MACE-MPA-0 (machine-learned potential) gives Y3TaSe7 (Cmcm, orthorhombic) a compression modulus of 52 GPa.